{"formula": "PbSnTeSe", "sg": "R3m, rhombohedral", "xc": "HSE06", "calculated E_gap [eV]": 0.41}
{"formula": "BaSe2S", "sg": "P-421m, tetragonal", "case": "start: HSE06", "xc": "GW (G0W0 from HSE06)", "calculated E_gap [eV]": 2.59}
{"formula": "MgS", "sg": "F-43m", "xc": "r²SCAN+rVV10", "calculated E_gap [eV]": 4.11}
{"formula": "Sc23TcSe24S24", "sg": "P1, triclinic", "xc": "r²SCAN", "calculated E_gap [eV]": 0.81}